Simulation summary

rev-vdW-DF2 run on NH₂NH adsorbed on the Mo(110) surface precovered with 4.5 × 10^14 N(CH₃)₂/cm², 1.12 nm² cell (remark: the layer rearranges into a higher form than its reference, and a lower one may exist) finished: d(N_ads–Mo_surf), shortest = 2.14 Å, N-H bond length of the adsorbed species = 1.03 Å, N–N bond distance in the adsorbate = 1.45 Å
RPBE//rev-vdW-DF2 run on the reaction Ru(C2H5)Cp(CO)2* → RuCp(CO)2* + C2H5* on Ru(10-15) precovered with 1.8 (Cp) per nm², 1.69 nm² cell (remark: the barrier may be far too high, as the path may not begin at the reactant's lowest pose; it binds differently on the clean surface) finished: transition-state destabilisation relative to the clean surface, both energies referenced to the gas (positive = less stable) = 0.47 eV
r2SCAN meta-GGA run on amorphous In-Zn oxide (In:Zn = 1:5), O atom (of those within 4 Å) whose 1s level changes most at an O vacancy (charge +2) (remark: such values missed their lab check; a learned potential made the glass; some sites aren't minima in HSE06; some sites include a lasting rearrangement of the glass) finished: mean ¹⁷O abs(C_Q), 9 sites bonded to 4 Zn = 2.06 MHz
LAK on r2SCAN geometries run on amorphous InGaZnO_x (In/Ga/Zn molar ratio 5/1/6), O atom (bonded to 3 In; 2.86 Å from the defect) at an O vacancy (charge +2; the missing O was bonded to 3 In and 1 Ga; nearest metals In at 2.4 Å, In at 2.5 Å, Ga at 2.6 Å, In at 2.8 Å and Zn at 3.4 Å) (remark: such values missed their lab check; a learned potential made the glass) finished: ¹⁷O quadrupolar coupling constant C_Q = 4.86 MHz
HSE06 on r2SCAN geometries run on indium gallium zinc oxide, O recoil, layered, Ga/Zn-ordered structure, axes b < a < c, bonded to 2 Ga and 2 Zn, 182-atom cell at 0 K, kicked about 3° off the line of one of its bonds, towards that neighbour, 3° from pointing at a bonded neighbour, 82° from the c axis, on a line that passes 0.1 Å from the Ga atom 1.9 Å ahead, one trajectory after a recoil of 35.7 eV (remark: not checked against measurements) finished: stored defect energy after relaxation = 6.29 eV
G0W0@ωB97X-D3(BJ)//ωB97X-D3(BJ) run on gaseous Nb(NtBu)(NEt2)2, name: (tert-butylimido)bis(diethylamido)niobium (remark: not checked against measurements) finished: binding energy of occupied level 31 counted down from the HOMO, degenerate levels counted once = 27.1 eV, binding energy of occupied level 32 counted down from the HOMO, degenerate levels counted once = 38.7 eV
r2SCAN+rVV10 run on BN in P63/mmc, layered hexagonal structure, in shear on (0001) along [1-100], other stresses relaxed finished: volumetric strain at a shear strain of 8.8% = 0.5 %, volumetric strain at a shear strain of 9.6% = 0.6 %, volumetric strain at a shear strain of 10.5% = 0.7 %
PBEsol on r2SCAN geometries run on gold dialuminide in Fm3̄m, #225, Re at the Al position, rich limits set by the pure elements or spontaneous vacancies, ignoring other compounds (remark: not checked against measurements; a moment differs between the k-meshes) finished: heat of solution of bulk rhenium at the Au-rich limit = 2.73 eV, heat of solution of bulk rhenium at the Al-rich limit = 3.41 eV
DFT-LDA run on antipolar orthorhombic (Pbca) ZrO2 with Y on 3.12% of the cation sites, Gd on 3.12% of the cation sites and compensating vacancies on 1.56% of the O sites, stress-free, one quasi-random Zr30YGdO63 cell (remark: not checked against measurements; 4f levels left out) finished: calculated bandgap energy (counting any defect levels) = 3.39 eV
r2SCAN+rVV10 run on fluorinated monoclinic HfO2(001), with 7.6 bridging F per nm², after replacing 5.7 O per nm² by 2 F each, reaction O(surface) + 2 HF(g) → 2 F(surface) + H2O(g), 1.05 nm² cell (remark: not checked against measurements; the starting surface has a lower form) finished: ΔEr averaged over coverage from 0 to this value = -1.59 eV, mean ΔE_rxn from 3.8 nm⁻² up to this coverage = -1.06 eV
HSE06 on r2SCAN geometries run on amorphous InGaZnO_x (In/Ga/Zn molar ratio 1/4/1), O atom (bonded to 2 Ga and 1 Zn; 3.02 Å from the defect) at an O vacancy holding one H (charge -1; as H on metal; the missing O was bonded to 3 Ga and 1 Zn; nearest metals Ga at 1.5 Å, Ga at 1.8 Å, Zn at 2.2 Å, Ga at 2.4 Å and Zn at 3.4 Å) (remark: such values missed their lab check; a learned potential made the glass; it may ionize in a larger cell; metals trap two of the electrons, and in HSE06 such forms are almost never as stable as charge +1) finished: ¹⁷O quadrupolar coupling constant C_Q = 6.79 MHz
HSE06 hybrid DFT run on MgZn₃Se₄ in P4̄3m, #215, Sn at the Se position, an ordered alloy (remark: the host's gap may be too narrow) finished: trap level Et − Ev (0/1−) = 1.91 eV, trap depth Ec − Et (0/1−) = 0.73 eV
rev-vdW-DF2 on r2SCAN+rVV10 geometries run on amorphous GeO2, reaction Ge-O + HBr → Ge-Br + H-O of one molecule with one Ge-O bond, mean over 3 typical bonds (remark: barely checked against measurements; a learned potential made the glass; probably about 0.2 eV too low, to judge by coupled cluster on molecules; at some sites the attacked bond doesn't fully break; at some sites a higher saddle may lie on the way) finished: transition-state energy relative to the gas-phase molecule and pristine glass = 0.60 eV, ΔE‡ relative to the molecule's lowest minimum beside the bond = 0.88 eV
r2SCAN+rVV10//rev-vdW-DF2 run on IrCl₃* → IrCl₂* + Cl* on Ir(111) precovered with 21.3 B/nm², 1.03 nm² cell (remark: the same calculation in rev-vdW-DF2 missed its lab check on clean surfaces' barriers; the barrier may be too high, as the path starts above the reactants' lowest state; the saddle has no imaginary mode on a rigid slab; the surface itself rearranges; the search may have missed a lower arrangement of the layer; the clean surface's value is doubtful) finished: transition-state destabilisation relative to the clean surface, both energies referenced to the gas (positive = less stable) = -0.88 eV
rev-vdW-DF2 run on Ni/Si-terminated NiSi(010) with one Ni atom 1.6 Å below the surface replaced by Pt, axes b < a < c (remark: this method missed its lab check on pure metals) finished: Pt-on-Ni substitutional formation energy E_form with chemical potentials from the elemental solids (Ni ferromagnetic) = -0.20 eV, segregation energy ΔE_seg referenced to a like site 5.0 Å beneath the surface (negative values favour this site) = -0.04 eV
CCSD(T)//ωB97X-D3(BJ) run on gas-phase dissociative ionization e⁻ + SiPhCl2 → SiPhCl + Cl⁺ + 2 e⁻ (remark: not checked against measurements) finished: thermodynamic threshold energy at 0 K = 16.08 eV
DD-PBE0 on HSE06 geometries run on wurtzite AlN in P63mc, Si on Al's site next to a vacancy of N, charge -3, spin 1/2, about Cs symmetry, nucleus: Al with 4 N at 1.81 to 1.93 Å, 3.24 Å from the atom with the most spin, mean of 2 alike (remark: the isotropic part lacks core polarization) finished: isotropic ²⁷Al HFCC = -4.61 MHz, ²⁷Al anisotropic hyperfine constant b (A∥ = a + 2b) = 0.24 MHz
DD-PBE0 run on Cl on O's site in amorphous In-Ga oxide (In:Ga = 3:1), at an O site originally bonded to Ga at 1.89 Å, Ga at 1.98 Å, In at 2.15 Å, In at 2.45 Å (remark: a learned potential made the glass; not checked against measurements; one site in one model; includes a lasting rearrangement of the glass) finished: incorporation energy of ½Cl₂ into the O vacancy (initial charge 0, final charge +1, Fermi energy at the CBM, negative if exothermic) = -1.82 eV, incorporation energy of ½Cl₂ into the O vacancy (initial charge +2, final charge +1, Fermi energy at the CBM, negative if exothermic) = -0.82 eV
r2SCAN+rVV10 run on antipolar Pbca Hf₀.₅Zr₀.₅O₂ (210) slab in vacuum (8 cation layers), indexed on a 10.0 × 5.2 × 5.1 Å cell, Hf and Zr in alternate planes, with 6 H2O taken up on each face per 73 Å² cell (remark: not checked against measurements) finished: surface excess stress parallel to the cell edge of length 5.06 Å (positive values indicate tension) = -0.34 N/m, in-plane surface stress normal to the 5.06 Å lattice vector (positive = tensile) = 0.01 N/m, surface shear stress magnitude along the 5.06 Å cell vector = 0.00 N/m
HSE06 ΔSCF on r2SCAN+rVV10 geometries run on Si₀.₅Ge₀.₅(100)-2×1 with 1 ML of H (one on every dimer atom), C atom (in C2H2; bonded to H and C, and to Ge of the surface) of reacted C2H2 (inserted into a surface Ge-Si bond), coverage 0.82 per nm² (remark: one random arrangement of the alloy; other products may be lower; less sure, as electrons probably drifted into a level that the hole pulls down) finished: C 1s core ionization energy (relative to the vacuum level of the surface with no adsorbate, calibrated using one experimental peak) = 288.55 eV
r2SCAN meta-GGA run on polar orthorhombic (Pca21) Hf0.5Zr0.5O2 with uncompensated vacancies on 3.12% of the O sites, (111) film at 0% biaxial strain, one quasi-random Hf16Zr16O62 cell, lowest unconstrained path found for polarization reversal in 32 formula units (remark: not checked against measurements; a path that begins at a vacancy wasn't tried) finished: energy barrier for polarization reversal = 58.6 meV per formula unit
HSE06 on r2SCAN geometries run on extra Co atom in PSG with P:Si = 1:8, charge -1, Fermi level at mid-gap, mean over cells' lowest sites (remark: not checked against measurements; the glass is a bond-switching model) finished: solution energy relative to a free Co atom = 0.27 eV
HSE06 hybrid DFT run on β-trisilicon tetranitride, Tc at the Si position, net spin 2 μB at charge +1 and 1 μB at charge 0 (remark: such values missed their lab check) finished: FWHM at 0 K of the luminescence from electron capture by a centre of charge +1 = 0.50 eV, luminescence band width at 0 K for capture of a hole by the defect with charge 0 = 0.50 eV
PBEsol ΔSCF on r2SCAN geometries run on metal-insulator-metal stack (amorphous HfO₂, Ti₃AlC(001) electrodes), Hf atom (bonded to 6 O at 2.00 to 2.30 Å; bonded to the added O; 2.7 Å into the amorphous HfO2 from the electrode's outer plane) at interstitial O (1.8 Å into the amorphous HfO2 from the electrode's outer plane) in a stack (remark: atoms' shifts narrowly missed their lab check; one small model of the interface; the stack's own moments are left out; without the defect, a final state screened by an electron from the metal, up to 1 eV under the poorly screened one; a final state screened by an electron from the metal, up to 1 eV under the poorly screened one; the frozen core made Hf's shifts 21% too large in test molecules) finished: Hf 4f core-level shift relative to the same atom in the defect-free structure = 0.38 eV, Hf 4f chemical shift due to initial-state effects, relative to the same atom in the defect-free system = 0.06 eV, final-state component of the Hf 4f CLS vs. the same atom in the defect-free cell = 0.32 eV
r2SCAN+rVV10 run on GaAlSb₂ in P4̄m2, #115, P at the Al position, an ordered alloy finished: N_unpaired (q = +2) = 0.0, N_unpaired (q = +1) = 1, N_unpaired (q = 0) = 0.0, P local moment for q = +1 (PAW sphere) = 0.08 μ_B
rev-vdW-DF2 run on Rh(MeCp)(chd) adsorbed on Rh(111) precovered with 7.6 O per nm², 1.57 nm² cell, chd: 1,3-cyclohexadiene (remark: this method missed its lab check on clean surfaces; includes a transfer of charge that depends on the cell, and is probably overstated; the layer has a lower arrangement that the search missed; the search may have missed a lower arrangement of the layer; it binds differently on the clean surface) finished: change in E_ads with respect to the pristine surface (positive = less strongly bound) = 0.19 eV
RPBE//rev-vdW-DF2 run on Ni(CH₂CHCH₂)₂ adsorbed on the CH₂CHCH₂-precovered Si-terminated NiSi₂(111) surface (5.2 CH₂CHCH₂/nm²), 1.15 nm² cell (remark: the same calculation in rev-vdW-DF2 missed its lab check on clean surfaces; the surface itself rearranges; it may split as it lands; the layer has a lower arrangement that the search missed; the search may have missed a lower arrangement of the layer) finished: adsorption energy E_ads (negative = bound) = 0.32 eV
optB88-vdW on rev-vdW-DF2 geometries run on pristine Pt(111), ordered monolayer of the phosphonic acid C10H6F17O3P (R-PO(OH)2 → RPO3H* + ½ H2, R = 1H,1H,2H,2H-perfluorodecyl), 3 molecules per nm², 1 per cell (remark: not checked against measurements) finished: grafting energy per molecule from the vapour onto the ungrafted surface (favourable when negative) = -2.05 eV
HSE06 (relaxed in HSE06) + transition-state theory with r2SCAN prefactors run on two H trapped at one O vacancy in amorphous Ga₂O₃, mean over sites (remark: a learned potential made the glass; not checked against measurements) finished: log10 of the lowest-barrier reaction rate (per second) from two H on metals to one H on metal and a hydroxyl at 100 °C in charge state 0 = -3.4, log10 of the lowest-barrier reaction rate (per second) from two H on metals to one H on metal and a hydroxyl at 250 °C in charge state 0 = 1.3, log10 of the lowest-barrier reaction rate (per second) from two H on metals to one H on metal and a hydroxyl at 400 °C in charge state 0 = 4.0
HSE06 hybrid DFT run on zircon-type hafnium(IV) silicate, Ti–P defect pair (Ti(Hf)–P(Si)), charge 0, spin 1/2, about C2v symmetry, nucleus: P with 4 O at 1.52 to 1.56 Å, part of the defect, 3.22 Å from the atom with the most spin finished: local spin population from Voronoi analysis = 0.001 electrons, l = 1 component of the spin population in the atom's PAW sphere = 0.001 electrons
HSE06 on r2SCAN geometries run on amorphous In-Ga-Zn oxide (In:Ga:Zn = 1:2:1), O atom (bonded to 1 In, 1 Ga and 1 Zn; 3.30 Å from the defect) at an O vacancy holding one H (charge +1; as H on metal; the missing O was bonded to 1 In and 2 Ga; nearest metals Ga at 1.8 Å, Ga at 2.2 Å, In at 3.3 Å, In at 3.4 Å and Ga at 3.5 Å) (remark: such values missed their lab check; a learned potential made the glass) finished: ¹⁷O quadrupolar coupling constant C_Q = 4.01 MHz
r2SCAN+rVV10 run on vitreous Na₂Si₂O₅, reaction Na-O + NH3 → Na-NH2 + H-O of one molecule with one Na-O bond, lowest found in a search over such bonds (remark: barely checked against measurements; a learned potential made the glass; probably about 0.2 eV too low, to judge by coupled cluster on molecules; the search is unsure in glasses with a metal; includes a lasting rearrangement of the glass) finished: transition-state energy relative to the gas-phase molecule and pristine glass = 0.32 eV